Simulation summary

RhF$_3$ adsorbed at the Si-terminated (011) face of MnP-structured RhSi, with axes b < a < c
functional: optB88-vdW//rev-vdW-DF2
remark: the same calculation in rev-vdW-DF2 missed its lab check on binding energies
harmonic ΔG$_{ads}$ at 200 °C, 10 Pa: -3.80 eV
harmonic ΔG$_{ads}$ at 300 °C, 10 Pa: -3.52 eV
harmonic ΔG$_{ads}$ at 400 °C, 10 Pa: -3.24 eV

MoOBr$_4$(ads) on hex. MoSi$_2$(10$\bar{1}$1) (Si-term.)
functional: rev-vdW-DF2
remark: this method missed its lab check on binding energies; the surface itself rearranges
harmonic ΔG$_{ads}$ at 200 °C, 10 Pa: -1.99 eV
harmonic ΔG$_{ads}$ at 300 °C, 10 Pa: -1.70 eV
harmonic ΔG$_{ads}$ at 400 °C, 10 Pa: -1.41 eV

CH3NCH2 adsorbed on Si-terminated CoSi2(111)
functional: r2SCAN+rVV10//rev-vdW-DF2
remark: the same calculation in rev-vdW-DF2 missed its lab check on binding energies
harmonic ΔG$_{ads}$ at 200 °C, 10 Pa: -0.36 eV
harmonic ΔG$_{ads}$ at 300 °C, 10 Pa: -0.07 eV
harmonic ΔG$_{ads}$ at 400 °C, 10 Pa: 0.21 eV

Al(CH$_2$CHCH$_2$)(CH$_3$)$_2$ on Al/Ir-terminated IrAl(110)
functional: rev-vdW-DF2
remark: this method missed its lab check on binding energies; some starts fell apart, so it may be short-lived
harmonic ΔG$_{ads}$ at 200 °C, 10 Pa: -1.25 eV
harmonic ΔG$_{ads}$ at 300 °C, 10 Pa: -0.93 eV
harmonic ΔG$_{ads}$ at 400 °C, 10 Pa: -0.61 eV

(CH₃)₂NNH₂ adsorbate on W(110)
functional: r2SCAN+rVV10//rev-vdW-DF2
remark: the same calculation in rev-vdW-DF2 missed its lab check on binding energies
harmonic ΔG$_{ads}$ at 200 °C, 10 Pa: -0.74 eV
harmonic ΔG$_{ads}$ at 300 °C, 10 Pa: -0.46 eV
harmonic ΔG$_{ads}$ at 400 °C, 10 Pa: -0.19 eV

CH$_3$CH$_2$CH$_2$CH$_3$ on the silicon-terminated (021) surface of C49-phase TiSi$_2$ (lattice parameters a < c < b)
functional: optB88-vdW//rev-vdW-DF2
remark: the same calculation in rev-vdW-DF2 missed its lab check on binding energies
harmonic ΔG$_{ads}$ at 200 °C, 10 Pa: 0.67 eV
harmonic ΔG$_{ads}$ at 300 °C, 10 Pa: 0.89 eV
harmonic ΔG$_{ads}$ at 400 °C, 10 Pa: 1.11 eV

Ir(acac)3 adsorbed on Si-terminated IrSi(011) (axes b < a < c), acac: acetylacetonate
functional: r2SCAN+rVV10//rev-vdW-DF2
remark: the same calculation in rev-vdW-DF2 missed its lab check on binding energies
harmonic ΔG$_{ads}$ at 200 °C, 10 Pa: -0.83 eV
harmonic ΔG$_{ads}$ at 300 °C, 10 Pa: -0.48 eV
harmonic ΔG$_{ads}$ at 400 °C, 10 Pa: -0.12 eV

AlH(N(CH3)2)2 adsorbed on Al-terminated Al3Ti(110)
functional: rev-vdW-DF2
remark: this method missed its lab check on binding energies
harmonic ΔG$_{ads}$ at 200 °C, 10 Pa: -1.25 eV
harmonic ΔG$_{ads}$ at 300 °C, 10 Pa: -0.93 eV
harmonic ΔG$_{ads}$ at 400 °C, 10 Pa: -0.62 eV

CH$_3$N(CH$_3$)CH$_2$C(CH$_3$)O/Ni(111)
functional: rev-vdW-DF2
remark: this method missed its lab check on binding energies
harmonic ΔG$_{ads}$ at 200 °C, 10 Pa: -0.02 eV
harmonic ΔG$_{ads}$ at 300 °C, 10 Pa: 0.30 eV
harmonic ΔG$_{ads}$ at 400 °C, 10 Pa: 0.62 eV

MoOI$_4$ on the Si-terminated (110) surface of Mo$_3$Si
functional: r2SCAN+rVV10//rev-vdW-DF2
remark: the same calculation in rev-vdW-DF2 missed its lab check on binding energies
harmonic ΔG$_{ads}$ at 200 °C, 10 Pa: -3.11 eV
harmonic ΔG$_{ads}$ at 300 °C, 10 Pa: -2.81 eV
harmonic ΔG$_{ads}$ at 400 °C, 10 Pa: -2.51 eV

CH$_3$CCH/Mo(321)
functional: RPBE//rev-vdW-DF2
remark: the same calculation in rev-vdW-DF2 missed its lab check on binding energies
harmonic ΔG$_{ads}$ at 200 °C, 10 Pa: -1.53 eV
harmonic ΔG$_{ads}$ at 300 °C, 10 Pa: -1.26 eV
harmonic ΔG$_{ads}$ at 400 °C, 10 Pa: -1.00 eV

C$_2$H$_2$ on the Si-terminated (110) surface of Mo$_5$Si$_3$
functional: rev-vdW-DF2
remark: this method missed its lab check on binding energies
harmonic ΔG$_{ads}$ at 200 °C, 10 Pa: -1.42 eV
harmonic ΔG$_{ads}$ at 300 °C, 10 Pa: -1.15 eV
harmonic ΔG$_{ads}$ at 400 °C, 10 Pa: -0.89 eV

cyclo[CH(SiCl3)CHCHCHCH] adsorbed on Si-terminated TaSi2(10-12)
functional: optB88-vdW//rev-vdW-DF2
remark: the same calculation in rev-vdW-DF2 missed its lab check on binding energies
harmonic ΔG$_{ads}$ at 200 °C, 10 Pa: 0.23 eV
harmonic ΔG$_{ads}$ at 300 °C, 10 Pa: 0.54 eV
harmonic ΔG$_{ads}$ at 400 °C, 10 Pa: 0.85 eV

HF adsorbed on Al-terminated γ-TiAl(110)
functional: RPBE//rev-vdW-DF2
remark: the same calculation in rev-vdW-DF2 missed its lab check on binding energies; some starts fell apart, so it may be short-lived
harmonic ΔG$_{ads}$ at 200 °C, 10 Pa: 0.76 eV
harmonic ΔG$_{ads}$ at 300 °C, 10 Pa: 0.94 eV
harmonic ΔG$_{ads}$ at 400 °C, 10 Pa: 1.12 eV

cyclo-CH$_2$CH$_2$CH$_2$CHCH adsorbed on Co(0001)
functional: r2SCAN+rVV10//rev-vdW-DF2
remark: the same calculation in rev-vdW-DF2 missed its lab check on binding energies
harmonic ΔG$_{ads}$ at 200 °C, 10 Pa: -0.06 eV
harmonic ΔG$_{ads}$ at 300 °C, 10 Pa: 0.22 eV
harmonic ΔG$_{ads}$ at 400 °C, 10 Pa: 0.49 eV

AlH$_2$(Me-amd)/Ir(111), Me-amd: N,N'-dimethylacetamidinate
functional: r2SCAN+rVV10//rev-vdW-DF2
remark: the same calculation in rev-vdW-DF2 missed its lab check on binding energies; a bond is so stretched that an adsorbate may be little more than its pieces
harmonic ΔG$_{ads}$ at 200 °C, 10 Pa: -3.42 eV
harmonic ΔG$_{ads}$ at 300 °C, 10 Pa: -3.15 eV
harmonic ΔG$_{ads}$ at 400 °C, 10 Pa: -2.88 eV

H2O adsorbed on Al-terminated RuAl(100)
functional: r2SCAN+rVV10//rev-vdW-DF2
remark: the same calculation in rev-vdW-DF2 missed its lab check on binding energies
harmonic ΔG$_{ads}$ at 200 °C, 10 Pa: 0.41 eV
harmonic ΔG$_{ads}$ at 300 °C, 10 Pa: 0.62 eV
harmonic ΔG$_{ads}$ at 400 °C, 10 Pa: 0.83 eV

C$_2$H$_4$/Ru(10$\bar{1}$1)
functional: optB88-vdW//rev-vdW-DF2
remark: the same calculation in rev-vdW-DF2 missed its lab check on binding energies
harmonic ΔG$_{ads}$ at 200 °C, 10 Pa: -0.32 eV
harmonic ΔG$_{ads}$ at 300 °C, 10 Pa: -0.06 eV
harmonic ΔG$_{ads}$ at 400 °C, 10 Pa: 0.19 eV

Al(Me-amd)(CH3)2 adsorbed on Cu(111), Me-amd: N,N'-dimethylacetamidinate
functional: optB88-vdW//rev-vdW-DF2
remark: the same calculation in rev-vdW-DF2 missed its lab check on binding energies
harmonic ΔG$_{ads}$ at 200 °C, 10 Pa: 0.56 eV
harmonic ΔG$_{ads}$ at 300 °C, 10 Pa: 0.89 eV
harmonic ΔG$_{ads}$ at 400 °C, 10 Pa: 1.22 eV

CH$_3$F on Al/Rh-terminated RhAl(110)
functional: r2SCAN+rVV10//rev-vdW-DF2
remark: the same calculation in rev-vdW-DF2 missed its lab check on binding energies
harmonic ΔG$_{ads}$ at 200 °C, 10 Pa: 0.72 eV
harmonic ΔG$_{ads}$ at 300 °C, 10 Pa: 0.92 eV
harmonic ΔG$_{ads}$ at 400 °C, 10 Pa: 1.11 eV

N2 adsorbed on Al-terminated θ-CuAl2(001)
functional: r2SCAN+rVV10//rev-vdW-DF2
remark: the same calculation in rev-vdW-DF2 missed its lab check on binding energies; the surface itself rearranges
harmonic ΔG$_{ads}$ at 200 °C, 10 Pa: 0.82 eV
harmonic ΔG$_{ads}$ at 300 °C, 10 Pa: 1.07 eV
harmonic ΔG$_{ads}$ at 400 °C, 10 Pa: 1.32 eV

ZrF4 adsorbed on Si-terminated ZrSi2(021) (axes c < a < b)
functional: r2SCAN+rVV10//rev-vdW-DF2
remark: the same calculation in rev-vdW-DF2 missed its lab check on binding energies
harmonic ΔG$_{ads}$ at 200 °C, 10 Pa: -0.16 eV
harmonic ΔG$_{ads}$ at 300 °C, 10 Pa: 0.11 eV
harmonic ΔG$_{ads}$ at 400 °C, 10 Pa: 0.38 eV

Si$_3$H$_8$ on the Si-terminated (10$\bar{1}$2) surface of NbSi$_2$
functional: optB88-vdW//rev-vdW-DF2
remark: the same calculation in rev-vdW-DF2 missed its lab check on binding energies; some starts fell apart, so it may be short-lived
harmonic ΔG$_{ads}$ at 200 °C, 10 Pa: 0.28 eV
harmonic ΔG$_{ads}$ at 300 °C, 10 Pa: 0.59 eV
harmonic ΔG$_{ads}$ at 400 °C, 10 Pa: 0.89 eV

SiI$_2$ on Si/Ti-terminated Ti$_5$Si$_3$(0001)
functional: rev-vdW-DF2
remark: this method missed its lab check on binding energies; the program warned about an electronic state; some starts fell apart, so it may be short-lived
harmonic ΔG$_{ads}$ at 200 °C, 10 Pa: -2.57 eV
harmonic ΔG$_{ads}$ at 300 °C, 10 Pa: -2.30 eV
harmonic ΔG$_{ads}$ at 400 °C, 10 Pa: -2.03 eV